Simulation summary

## conversion of adsorbed CH3CH2I to adsorbed CH2CH2I plus adsorbed hydrogen on Ru(0001) covered beforehand by 1.3 hfac per nm², 1.59 nm² cell, hfac: hexafluoroacetylacetonate
rev-vdW-DF2 results
remark: this method missed its lab check on clean surfaces' barriers; a reactant or product has no intact minimum; further bonds break past the saddle
forward barrier E_a,fwd, referenced to the adsorbed reactant: 0.23 eV

## HCOOH* → CHOH* + O* on Rh(211) at a MeCp precoverage of 1.7 nm⁻², lateral cell area: 1.78 nm²
r²SCAN+rVV10//rev-vdW-DF2 results
remark: the same calculation in rev-vdW-DF2 missed its lab check on clean surfaces' barriers; the layer has a lower arrangement that the search missed; the slab's lower magnetic state isn't used
forward barrier E_a,fwd, referenced to the adsorbed reactant: 0.87 eV
activation barrier for the back reaction starting from separately adsorbed products: 1.15 eV

## dissociation of adsorbed Ir(EtCp)(cyclo[CH2CH2CHCHCH2CHCHCH]) into adsorbed Ir(EtCp) and adsorbed cyclo[CH2CH2CHCHCH2CHCHCH] on iridium(100)
rev-vdW-DF2 results
remark: this method missed its lab check; an adsorbate's ring lies on the surface, and has nearly left its metal; DFT didn't follow the whole path
forward barrier E_a,fwd, referenced to the adsorbed reactant: 1.33 eV